V_O in a TiN(001)/m-HfO₂(010)/TiN(001) stack (7.2 Å from the electrode's outer plane at interface 2, in the monoclinic HfO2, at a site bonded to 3 Hf, 9.4×10¹³ per cm²) was studied in DFT-r2SCAN (remark: one site in one model), where its defect charge state q at the Fermi level of the electrode equals 0.00 e, its ΔN_Bader of the electrode due to the defect (positive for electrons gained) equals 0.00 and its shortest distance between Hf atoms across the vacancy equals 3.28 Å.